the (011) surface of non-polar orthorhombic (Pbcn) Hf0.5Zr0.5O2, with water at a chemical potential of -1.5 eV from a free molecule's energy at 0 K, lowest termination found by r2SCAN+rVV10 (remark: not checked against measurements) => Γ_H2O 5.2 H2O per nm²